Computed values

ilmenite-type zinc metastannate, under biaxial strain of +0.5% in the (0001) plane by rigid-ion Morse (force field) => lowest optical phonon at the zone centre (negative if imaginary) 125.2 cm⁻¹
cubic rubidium selenide by SevenNet-0 (machine-learned potential) => lowest optical phonon at the zone centre (negative if imaginary) 60.44 cm⁻¹